{"formula": "MgZn3S3Se", "sg": "Cm", "case": "(010) surface, 9.7 Å film", "xc": "PET-MAD-S 1.6 (machine-learned potential)", "surface energy [J/m2]": 0.48}
{"formula": "CoCuGeSi (010)", "sg": "Pmn21", "case": "t_film = 16.9 Å", "xc": "DFT (LDA)", "remark": "doubtful: it includes the strain energy of another functional's geometry", "surface energy [J/m2]": 1.90}
{"formula": "ordered InP0.8Sb0.2 (100)", "sg": "I-4m2", "case": "t_film = 6.4 Å", "xc": "DFT-PBEsol", "surface energy [J/m2]": 0.65}
{"formula": "AlGaP2", "sg": "P3m1", "case": "(11-20) surface, 5.8 Å film", "xc": "PET-OMAD-S (machine-learned potential)", "surface energy [J/m2]": 0.91}
{"formula": "FK (001)", "sg": "Fm-3m", "case": "t_film = 8.1 Å", "xc": "PET-MAD-S 1.6+D3(BJ) (machine-learned potential)", "surface energy [J/m2]": 0.34}
{"formula": "CdO", "sg": "F-43m", "case": "(110) surface, 3.6 Å film", "xc": "PBE+D3", "surface energy [J/m2]": 0.99, "experiment": "CdO (Fm-3m): mean surface energy 0.5 J/m² (rough surface enthalpy from heat of dissolution of powder, heat of solution calorimetry)"}
{"formula": "3R-CuO2Rh (10-10)", "case": "t_film = 4.5 Å", "xc": "DFT-PBEsol", "remark": "doubtful: it includes the strain energy of another functional's geometry", "surface energy [J/m2]": 1.07}
{"formula": "CuO3Sr2 (001)", "sg": "Immm", "case": "t_film = 6.3 Å", "xc": "PET-MAD-S 1.6 (machine-learned potential)", "surface energy [J/m2]": 0.67}